Calculated properties

1. low-density a-InGaZnO4 (ρ = 4.75 g/cm³), In atom (bonded to 5 O; 2.72 Å from the defect) at interstitial H (charge +1; as a hydroxyl; nearest metals In at 2.7 Å, In at 2.8 Å, Zn at 2.9 Å, In at 3.2 Å and In at 3.6 Å): HSE06 on r2SCAN geometries (remark: such values missed their lab check, which had only other elements; a learned potential made the glass; includes a lasting rearrangement of the glass; the sign means little, as η is near 1) quadrupole coupling C_Q of ¹¹⁵In 227 MHz